First-principles data

Formula; Case; Functional; Remark; Activation energy from the adsorbed state [eV]; TS energy vs. separated reactants [eV]; Reverse barrier [eV]
clean GaN(000-1) with a 2×2 Ga-adatom reconstruction; "reaction N2H4(g) → N2H3* + H* (dissociative adsorption; N2H3 goes to the Ga adatom and H to the N rest atom) at an adatom and the nearest rest atom (bare Ga and bare N), 1.05 nm² surface cell"; RPBE//r2SCAN+rVV10; r2SCAN+rVV10 missed its lab check on barriers; 0.36; -0.71; 1.54